Computed values

| crystal | space group | system | theory | remark | result | observed |
|---|---|---|---|---|---|---|
| SrPb2O2BrCl | P-1, triclinic | - | HSE06 hybrid DFT | - | calculated electronic band gap 3.4 eV | - |
| wurtzite ZnO | P63mc | Au substituting for Zn, 1 in 18 | r2SCAN meta-GGA | - | calculated largest spacing between adjacent energy levels near the Fermi level 0.681 eV; calculated occupied-unoccupied gap 0.261 eV | undoped ZnO (hexagonal, P63mc): band gap 3.3 eV |
| Zr2TaTiO8 | C222 | - | DFT (PBEsol) | - | electronic density of states near the Fermi level (within about 0.4 eV) 0.415 states/eV per atom; spin polarization near E_F 43.80 %; maximum local spin moment 0.460 μB | - |
| InAl8 | I4/mmm, tetragonal | (100) surface plane, slab thickness = 8.8 Å | r2SCAN meta-GGA | doubtful: it includes the strain energy of another functional's geometry | specific surface energy 0.8 J m-2 | - |
| Y4N2Te3 | C2/m, monoclinic | - | PET-MAD-S 1.6 (machine-learned potential) | - | B_0 56 GPa | - |
| LaCuAuGe2 | I-4m2, tetragonal | (100) surface plane, slab thickness = 4.3 Å | TM | - | electronic density of states near the Fermi level (within about 0.2 eV) 0.368 states/eV per atom | - |
| beta-SrCN2 | R-3m | Ge substituting for N, 1 in 16 | DFT (PBEsol) | - | net spin magnetic moment per cell 1 μB; maximum local spin moment 0.098 μB | - |
| Sn2Ge2STe3 | Pm | neutral Te vacancy (next to 1 Ge and 2 Sn), 32-atom cell | HSE06 hybrid DFT | - | calculated largest spacing between adjacent energy levels near the Fermi level 0.949 eV; calculated occupied-unoccupied gap 0.949 eV | - |